First-principles data

At the transition-state theory on r2SCAN+rVV10 level, the reaction N-H* + TiF4 → N-TiF3* + HF (first ligand exchange) on NH-terminated TiN(111) with NH at every N site of the next layer (slab model with a 0.93 nm² lateral cell) (remark: this method missed its lab check on barriers; a higher saddle may lie on the way; the products lie above the transition state; the saddle covers only a later part of the step) shows a base-10 logarithm of the rate constant (s⁻¹) at 100 °C, with the start of the path as the reference state of 4.5, a base-10 logarithm of the rate constant (s⁻¹) at 200 °C, with the start of the path as the reference state of 6.3, a base-10 logarithm of the rate constant (s⁻¹) at 300 °C, with the start of the path as the reference state of 7.5 and a base-10 logarithm of the rate constant (s⁻¹) at 400 °C, with the start of the path as the reference state of 8.3.